At the rigid-ion Morse (force field) level, orthorhombic GdScO3 (-2% uniaxial strain along [001]) shows an energy relative to the unstrained cell of 3.167 meV/atom and a uniaxial stress, positive in tension of -3.931 GPa.
According to DFT-PBEsol, FrTl2NbS4 in I-42m (+1.6% uniaxial strain along [110]) has an energy relative to the unstrained cell of 0.021 meV/atom and a uniaxial stress, positive in tension of 0.020 GPa.
According to DFT-r2SCAN, 2H-YCuO2 in P63/mmc (+1% biaxial strain in the (0001) plane, other dimensions held) has an energy relative to the unstrained cell of 2.432 meV/atom and a mean in-plane stress, positive in tension of 2.493 GPa.
At the DFT-PBEsol level, Cs2RbRhCl6 in Fm-3m (+1.5% shear strain between [110] and [001]) shows an energy relative to the unstrained cell of 0.066 meV/atom and a shear stress of 0.047 GPa.